Calculated properties

Calculations on CuBC4N4 (P-43m) with r2SCAN+D4 (remark: without LO-TO splitting) yield a highest Γ-point phonon frequency of 2320 cm-1.